* amorphous InGaZnO4 quenched at 270 K/ps, O atom (bonded to 1 In and 2 Ga; to 3 Ga without the defect; 3.60 Å from the defect) at interstitial H (charge -1; as a hydroxyl; nearest metals Ga at 2.5 Å, Zn at 2.6 Å, Ga at 2.6 Å, In at 2.8 Å and Ga at 3.0 Å): r²SCAN (remark: such values missed their lab check; a learned potential made the glass; metals trap two of the electrons, and in HSE06 such forms are almost never as stable as charge +1; includes a lasting rearrangement of the glass) C_Q(¹⁷O) 4.85 MHz, EFG asymmetry parameter η 0.38